Formula  Symmetry  System  Functional  Remark  Result
Cs2BaSi4  Ima2  -  DFT (PBE)  without LO-TO splitting  top optical phonon 476 cm-1
AgNi2Al  F-43m  -  LAK  -  density of states within about 0.2 eV of the Fermi level 0.598 states/eV per atom; mean Fermi velocity 5.547 10⁵ m/s
ordered SnS1.5Se0.5  -  sheet, on the lattice of Mo2S3Se  AM05  -  density of states within about 0.2 eV of the Fermi level 0.251 states/eV per atom
ordered AlP0.5As0.5  R3m, #160  -3% biaxial strain in the (0001) plane  DFT (PBEsol)  -  volume 21 Å³/atom